First-principles data

With r²SCAN+rVV10, we obtain for monoclinic Sr3In3Al intermetallic (C2/m) a magnetic moment per atom of 0.00 μB/atom.
Calculations on tetragonal Pt5GeP (P4/mmm) with r2SCAN yield a magnetic moment per atom of 0.00 μB/atom.
With r2SCAN, we obtain for Zr4PdCd (P4/mmm) a magnetic moment per atom of 0.00 μB/atom.
With r²SCAN+rVV10, we obtain for CsCu2TaSe4 (Ama2) a magnetic moment per atom of 0.00 μB/atom.
Calculations on tetragonal Pd2Pt3 intermetallic (I4/mmm) with r2SCAN yield a magnetic moment per atom of 0.33 μB/atom.
With r2SCAN, we obtain for Eu2CuH6 (Fm-3m) a magnetic moment per atom of 0.00 μB/atom.
Calculations on monoclinic LaAg(CO3)2 (C2/c) with HSE06 yield a magnetic moment per atom of 0.00 μB/atom.
With r²SCAN+rVV10, we obtain for Rb2TiO3 (Cmce) a magnetic moment per atom of 0.00 μB/atom.